Simulation summary

Compound, Symmetry, System, Functional, Remark, Result
Ni3CoSi4, R3, biaxially strained by -1% in the (0001) plane, MACE-MPA-0 (machine-learned potential), -, "E_strain 2.218 meV per atom; average in-plane normal stress (+ tensile, − compressive) -3.273 GPa"
Nb2CS2, -, "sheet, +3% uniaxial strain along a shortest lattice vector, other dimensions held", PET-OMat-S (machine-learned potential), -, E_strain 9.940 meV per atom; uniaxial membrane stress (negative in compression) 5.522 N/m
In3P2As, P3m1, biaxially strained by -0.75% in the (0001) plane, SCAN, -, "E_strain 1.829 meV per atom; average in-plane normal stress (+ tensile, − compressive) -1.116 GPa"
CoIr7Sc4, C2/m, +1.6% uniaxial strain parallel to [001], MACE-MPA-0 (machine-learned potential), -, E_strain 2.776 meV per atom; axial stress under uniaxial loading (tensile positive) 3.373 GPa
MgTi4O8, R-3m, "+1.6% biaxial strain in the (0001) plane, other dimensions held", MACE-MPA-0 (machine-learned potential), -, "E_strain 6.118 meV per atom; average in-plane normal stress (+ tensile, − compressive) 5.136 GPa"
Zn2Na2CSe, P4mm, +3% uniaxial strain parallel to [110], PBE+D3(BJ), -, E_strain 4.431 meV per atom; axial stress under uniaxial loading (tensile positive) 2.784 GPa
h-Al2Ti, -, "+2% [010] uniaxial strain, lateral dimensions fixed", PET-OMAD-S (machine-learned potential), -, E_strain 3.324 meV per atom; axial stress under uniaxial loading (tensile positive) 3.603 GPa
Sn3Ag2Au, Fmm2, -1% uniaxial strain parallel to [100], PET-OMAD-S (machine-learned potential), -, E_strain 0.351 meV per atom; axial stress under uniaxial loading (tensile positive) -0.520 GPa
SnHg2NiLi4, R3m, -0.8% uniaxial strain parallel to [0001], PET-OMat-S (machine-learned potential), -, E_strain 0.248 meV per atom; axial stress under uniaxial loading (tensile positive) -0.593 GPa
NbTaLi2O6, R-3, biaxially strained by -1% in the (0001) plane, DFT (PBE), doubtful: it includes the strain energy of another functional's geometry, E_strain 5.965 meV per atom
orthorhombic nickel germanide, Pnma, biaxially strained by +2% in the (001) plane, MACE-MPA-0 (machine-learned potential), -, "E_strain 5.682 meV per atom; average in-plane normal stress (+ tensile, − compressive) 3.233 GPa"
In4GaP3As2, R3m, "+2.4% biaxial strain in the (0001) plane, other dimensions held", DFT (PBEsol), -, "E_strain 12.57 meV per atom; average in-plane normal stress (+ tensile, − compressive) 3.210 GPa"